First-principles data

Task: estimate the r2SCAN+rVV10 result for a Sn atom (bonded to 4 N, and to O and Ir of the surface) of intact adsorbed Sn(NMe2)4 on O-covered Ir(111) (0.25 ML, fcc sites, 2×2) (θ = 0.98 nm⁻²) (remark: partly dissociated, with a bond stretched by over 18%).
Answer: shortest Sn–N bond 2.06 Å, largest bonded Sn–N distance 2.47 Å, Sn–O bond length to the surface 2.40 Å, Sn–Ir bond length to the surface 2.67 Å and vertical position with respect to the top non-H surface atom prior to adsorption 1.5 Å